Simulation summary

Compound & System & Functional & Remark & Electronic energy of reaction [eV] & Gibbs reaction energy at 200 °C, all gases at 1 bar each [eV] & Gibbs reaction energy at 300 °C, all gases at 1 bar each [eV] & Gibbs reaction energy at 400 °C, all gases at 1 bar each [eV] \\
\hline
reaction Co(EtCp)2(g) + 28 N2O(g) → Co(s) + 14 CO2(g) + 9 H2(g) + 28 N2(g) & - & r2SCAN+rVV10//rev-vdW-DF2 & this method missed its lab check, putting depositions too far uphill & -64.89 & -82.31 & -85.35 & -88.46 \\
reaction Ir(EtCp)(chd)(g) + 4.633 N2H4(g) → Ir(s) + 139/15 HCN(g) + 17/3 H2(g) + 56/15 CH4(g) & chd: 1,3-cyclohexadiene & RPBE//rev-vdW-DF2 & this method missed its lab check, putting depositions too far uphill & 4.46 & -7.01 & -8.93 & -10.87 \\
reaction Ni(Me-amd)2(g) + Al(CH3)3(g) → NiAl(s) + CH3NC(CH3)NCH2(g) + CH3CHNCH3(g) + 3/2 C2H4(g) + HCN(g) + 5/2 H2(g) & Me-amd: N,N'-dimethylacetamidinate & r2SCAN+rVV10//rev-vdW-DF2 & this method missed its lab check, putting depositions too far uphill & 3.12 & -0.55 & -1.19 & -1.82 \\
reaction Ni(Me-amd)2(g) + 2 SiH(CH3)3(g) → Ni(s) + 2 [CH3][N]1[SiH]2[N]([CH3])[C]12[CH3](g) + 3 C2H6(g) & Me-amd: N,N'-dimethylacetamidinate & r2SCAN+rVV10//rev-vdW-DF2 & this method missed its lab check, putting depositions too far uphill & 1.67 & 0.41 & 0.14 & -0.12 \\
reaction Zr(N(CH3)2)3Cp(g) + 2 [AlI3]2(g) + 13/2 H2(g) → ZrAl3(s) + AlHI2(g) + 3 CH3NCH2(g) + 5/2 C2H4(g) + 10 HI(g) & - & r2SCAN+rVV10//rev-vdW-DF2 & this method missed its lab check, putting depositions too far uphill & 16.62 & 10.61 & 9.47 & 8.36 \\
reaction Pt(CH3)3Cp(g) + 2 HCHO(g) → Pt(s) + 4 C2H2(g) + 2 CO(g) + 5 H2(g) & - & RPBE//rev-vdW-DF2 & this method missed its lab check, putting depositions too far uphill & 8.76 & 2.34 & 1.26 & 0.16 \\
reaction 45/13 ZrAl3(s) + Al(CH3CH(CH2)CH3)3(g) → 37/13 Al4C3(s) + 45/13 ZrC(s) + 27/2 H2(g) & - & RPBE//rev-vdW-DF2 & this method missed its lab check, putting depositions too far uphill & 4.98 & -4.55 & -5.89 & -7.28 \\
reaction Al(CH3CH(CH2)CH3)3(g) + Ru(EtCp)2(g) → RuAl(s) + 3 CH3C(CH2)CH3(g) + 14/3 CH3CCH(g) + 7/6 H2(g) & - & optB88-vdW//rev-vdW-DF2 & this method missed its lab check, putting depositions too far uphill & 9.07 & 2.64 & 1.46 & 0.29 \\